Simulation summary

## KS2Sc [#166], (11-20) slab, 7.6 Å film
HSE06 hybrid DFT results
E_vac − E_CBM: 2.05 eV

## AsCdCs [#129], (100) slab, 13.8 Å film
r²SCAN+rVV10 results
E_vac − E_CBM: 2.24 eV